Computed values

uncovered (111) face of rhodium, Cl atom (in Cl3Si; bonded to Si) of the adsorbed product of the step SiCl4 → SiCl3* + Cl*, coverage 1.01 per nm²; RPBE ΔSCF on r2SCAN+rVV10 geometries (remark: its lab check passed, but had no case like this; the product may have lower forms); E_B(Cl 2p3/2) (E_F = 0, calibrated to one experimental line): 199.08 eV
uncovered (111) face of aluminum, Cl atom (in Cl5Si2; bonded to Si; one of 4 alike) of reacted Si2Cl6 (split into Cl5Si2 (on Al) and Cl (on Al)), coverage 0.91 per nm²; RPBE ΔSCF on r2SCAN+rVV10 geometries (remark: its lab check passed, but had no case like this; other products may be lower; a charge-transfer final state, so the main line may lie higher); E_B(Cl 2p3/2) (E_F = 0, calibrated to one experimental line): 199.87 eV